Computed values

Q: What does PET-OMat-S (machine-learned potential) give for BaCrV2O8 [P-3m1] (remark: without LO-TO splitting)?
A: The ω_max(Γ) is 988 cm⁻¹.

Q: What does PBEsol give for intermetallic Y4Hf3 [I4/mmm] (remark: without LO-TO splitting)?
A: The ω_max(Γ) is 123 cm⁻¹.

Task: estimate the PBEsol result for Cs2CdSi (cesium cadmium silicide) [Cmcm] (remark: without LO-TO splitting).
Answer: ω_max(Γ) 294 cm⁻¹

Task: estimate the SevenNet-0 (machine-learned potential) result for Pt4CoAl5 [P4/mmm] (remark: without LO-TO splitting).
Answer: ω_max(Γ) 363 cm⁻¹

Task: estimate the MACE-MPA-0 (machine-learned potential) result for BaLa2SnO6 (barium lanthanum tin oxide) [R-3] (remark: without LO-TO splitting).
Answer: ω_max(Γ) 559 cm⁻¹

Q: What does MACE-MPA-0 (machine-learned potential) give for ScSe4 (scandium selenide) [P4/mcc] (remark: without LO-TO splitting)?
A: The ω_max(Γ) is 265 cm⁻¹.

Q: What does rev-vdW-DF2 give for Na2PdBr6 (sodium palladium bromide) [R-3] (remark: without LO-TO splitting)?
A: The ω_max(Γ) is 246 cm⁻¹.

Task: estimate the LDA result for delta-titanium dihydride (+1% uniaxial strain along [110]) (remark: doubtful: the cells may differ in a second way, such as a distortion that only some of them made, so their differences needn't come from the stated change; without LO-TO splitting).
Answer: ω_max(Γ) 1401 cm⁻¹

Task: estimate the PBEsol result for MgZr2Pt4Zn [R-3m] (remark: without LO-TO splitting).
Answer: ω_max(Γ) 286 cm⁻¹

Q: What does PET-OMat-S (machine-learned potential) give for MoAgPt [Cmmm] (remark: without LO-TO splitting)?
A: The ω_max(Γ) is 208 cm⁻¹.

Q: What does PET-OMat-S (machine-learned potential) give for Ni5CuGe2 (nickel copper germanide) [R-3m] (remark: without LO-TO splitting)?
A: The ω_max(Γ) is 246 cm⁻¹.

Q: What does r2SCAN give for a two-dimensional (2D) nanosheet of SnSe (tin(II) selenide) (+1.5% biaxial strain in its plane) (remark: doubtful: it relaxed to a cell whose proportions differ from the given one's by over 8%; without LO-TO splitting)?
A: The ω_max(Γ) is 209 cm⁻¹.

Q: What does PET-MAD-S 1.6+D3(BJ) (machine-learned potential) give for C18H10Br2N2O4 [P21/c] (remark: doubtful: the cell's symmetry or starting geometry may have kept it from a lower structure; without LO-TO splitting)?
A: The ω_max(Γ) is 3194 cm⁻¹.

Q: What does PET-OMat-S (machine-learned potential) give for intermetallic URhSn5 [P4/mmm] (remark: without LO-TO splitting)?
A: The ω_max(Γ) is 163 cm⁻¹.

Q: What does PBEsol+D3(BJ)-ATM give for intermetallic YPd2Al3 [P6/mmm] (remark: without LO-TO splitting)?
A: The ω_max(Γ) is 484 cm⁻¹.

Task: estimate the r2SCAN result for cubic vanadium mononitride (remark: without LO-TO splitting).
Answer: ω_max(Γ) 381 cm⁻¹